Computed values

At the r2SCAN+rVV10 with HSE06 band edges level, a WSe$_2$/WSeS van der Waals heterostructure shows a conduction band offset E$_c$(WSe$_2$) − E$_c$(WSeS) of 0.460 eV.
According to r2SCAN+rVV10 with HSE06 band edges, tetragonal Cu$_2$HgSiTe$_4$ (110) on zircon-type CaCrO$_4$ (101) has a valence band offset E$_v$(Cu$_2$HgSiTe$_4$) − E$_v$(CaCrO$_4$) of 2.99 eV and a conduction band offset E$_c$(Cu$_2$HgSiTe$_4$) − E$_c$(CaCrO$_4$) of 0.127 eV.
According to r2SCAN+rVV10 with HSE06 band edges, vacancy-ordered double perovskite Cs$_2$ZrCl$_6$ (110) on hexagonal NaO (10-10) has a valence band offset E$_v$(Cs$_2$ZrCl$_6$) − E$_v$(NaO) of -2.03 eV and a conduction band offset E$_c$(Cs$_2$ZrCl$_6$) − E$_c$(NaO) of -1.09 eV.
According to r2SCAN+rVV10, I-42d AgInS2(110) on Fm-3m PbTe(110) has a separation work of 0.549 J m⁻², a minimum atom–atom distance between film and substrate of 2.77 Å and an interfacial dipole shift of 1.10 eV.
According to r2SCAN+rVV10, the face-centered cubic Pt (110)/cubic InSb (110) interface (remark: this method failed a lab check: work of separation) has a separation work of 2.77 J m⁻².
At the r2SCAN+rVV10 with HSE06 band edges level, orthorhombic SrZrO$_3$ (010) on cubic Ge (100) shows a valence band offset E$_v$(SrZrO$_3$) − E$_v$(Ge) of -3.36 eV and a conduction band offset E$_c$(SrZrO$_3$) − E$_c$(Ge) of 1.27 eV.
At the r2SCAN+rVV10 level, Ir (001) on top of Al$_2$O$_3$ (0001) (corundum type) (remark: this method failed a lab check: a work of adhesion's change between two substrates) shows an ideal work of separation (W$_{sep}$) of 1.46 J m⁻², a W$_{ad}$ (capped at 2γ_metal) of 1.46 J m⁻² and a wetting angle of 126 °.
According to r2SCAN+rVV10, Fm-3m Al(111) on P63/mmc MgMoN2(0001) (remark: this method failed a lab check: work of separation) has a separation work of 1.43 J m⁻².
According to r2SCAN+rVV10 with HSE06 band edges, cubic InSb (110) on scheelite-type CaZnF$_4$ (101) has a valence band offset E$_v$(InSb) − E$_v$(CaZnF$_4$) of 5.39 eV and a conduction band offset E$_c$(InSb) − E$_c$(CaZnF$_4$) of -2.34 eV.
According to r2SCAN+rVV10, Ir(111) on Li2CO3(001) (zabuyelite structure) has a film–substrate separation of 2.55 Å.
According to r2SCAN+rVV10 with HSE06 band edges, α-Bi$_2$Ti$_4$O$_{11}$ (100) on tetragonal CaHCl (001) has a valence band offset E$_v$(Bi$_2$Ti$_4$O$_{11}$) − E$_v$(CaHCl) of -0.686 eV and a conduction band offset E$_c$(Bi$_2$Ti$_4$O$_{11}$) − E$_c$(CaHCl) of -2.05 eV.
At the r2SCAN+rVV10 with HSE06 band edges level, ML GaSe supported on In (001) (remark: this method failed a lab check: a barrier's change between two contacts, against spectra) shows an electron barrier height of 0.695 eV and a hole barrier height of 2.29 eV.